Calculated properties

gas-phase silyl-transfer TS leading from the reactants GeH4 and Si2Cl6 to the products GeH3SiCl3 and SiHCl3, on the singlet potential energy surface | ωB97X-D3(BJ) | forming Si–H bond length: 1.53 Å | Mayer bond order of the forming Si-H bond: 0.62
reactant complex of the gas-phase protolysis SiH2(N(CH3)2)(OH) + H2O → SiH(N(CH3)2)(OH)2 + H2, calculated as a singlet | ωB97X-D3(BJ) | Si–H distance (bond broken in the reaction): 1.49 Å | bond order (Mayer) of the Si–H bond broken on going from reactants to products: 0.94 | H–O distance (bond broken in the reaction): 0.98 Å | bond order (Mayer) of the H–O bond broken on going from reactants to products: 0.97 | distance between the Si and O atoms that become bonded in the reaction: 3.29 Å | Mayer bond order of the Si–O bond formed in the reaction: 0.05
transition state of the gas-phase ligand exchange MoH2(EtCp)2 + SiH2Cl2 → MoH(EtCp)2Cl + SiH3Cl, on the singlet potential energy surface | ωB97X-D3(BJ) | forming Si–H bond length: 1.49 Å | Mayer bond order of the forming Si-H bond: 0.77
intermediate in the aqueous cleavage of the Si-H bond of SiH2(SiH3)-H (a cluster model of silicon) by water (helped by NH3), 3 further explicit waters, etchant at 1 mol/L, associative path; at this point: adduct | B3LYP-D4/C-PCM | Si(central)–H(leaving) bond length: 1.498 Å | Si–O bond distance (new bond): 1.948 Å | ∠(new ligand–central atom–leaving group): 88 degrees
second transition state in the aqueous oxidation of the Si-H bond of SiH-H on an edge of a ten-atom cage cut from silicon and capped with H, as on a (100) face (a cluster model of silicon) by ClO⁻, 3 further explicit waters, etchant at 1 mol/L, multistep oxidation; at this point: H-O forms, Si-H breaks and O-Cl breaks | B3LYP-D4/C-PCM | Si(central)–H(leaving) bond length: 1.572 Å | absolute value of the imaginary frequency: 442 cm⁻¹
second transition state in the aqueous cleavage of the Si-H bond of Si-H on the dimer of a nine-atom cage cut from Si(100) and capped with H (a cluster model of silicon) by F⁻, 3 further explicit waters, etchant at 1 mol/L, associative path; at this point: Si-H breaks and H transfer | B3LYP-D4/C-PCM | Si(central)–H(leaving) bond length: 2.099 Å | absolute value of the imaginary frequency: 891 cm⁻¹
metathesis reaction SiHBr3 + SiH4 → SiH2Br2 + SiH3Br in the gas phase | ωB97X-D3(BJ) | r(Si–H) for the bond formed in the first product: 1.47 Å | BO_Mayer(Si–H) of the new bond in product 1: 0.95 | charge on Si in the first product from Hirshfeld population analysis: 0.30 e | length of the newly formed Si–Br bond in the second product: 2.21 Å | Mayer bond order (MBO) of the newly formed Si–Br bond in the second product: 1.13 | q(Si) (Hirshfeld, second product): 0.31 e